DFT results

Crystal & Space group & System & expt. & Theory & Ionization potential [eV] \\
\hline
CuAlF6 & R-3 & (11-20) surface, 4.8 Å film & - & LDA+U & 10.30 \\
LiSSb & P2$_{1}$/m, #11 & (100) slab, 8.8 Å thin film & - & DFT (r2SCAN) & 4.78 \\
indium oxide & Pbcn, #60 & (010) slab, 11.1 Å thin film & In2O3 (Ia-3): ionisation energy = 8.15 eV & DFT-LDA & 6.78 \\
CdPb$_{3}$S$_{2}$Se$_{2}$ & R-3m, #166 & (11-20) slab, 8.3 Å thin film & - & DFT (r2SCAN) & 5.02 \\
hafnium tungstate & P-3m1, #164 & isolated sheet, 2-layer stack & - & HISS & 10.92 \\
Ag$_{2}$Ga$_{2}$SSe$_{3}$ & C2, #5 & (100) slab, 16.3 Å thin film & - & HISS & 7.12 \\
Al$_{2}$PSb & R3m, #160 & (11-20) slab, 10.3 Å thin film & - & DFT-LDA & 5.18 \\
K$_{5}$LiSb$_{2}$ & R-3m, #166 & (10-10) slab, 5.1 Å thin film & - & r2SCAN+D3(BJ) & 1.81 \\
Cd2GeSe4 & I-42m & (101) surface, 5.2 Å film & - & HISS & 6.89 \\
BaBiLi & P4/nmm, #129 & (100) slab, 7.5 Å thin film & - & DFT (PBEsol) & 3.14 \\
MgHg4STe4 & Imm2 & (100) surface, 9.1 Å film & - & DFT (r2SCAN) & 5.27 \\
Al$_{2}$As$_{3}$B & Imm2, #44 & (010) slab, 11.4 Å thin film & - & hybrid DFT (HSE06) & 5.04 \\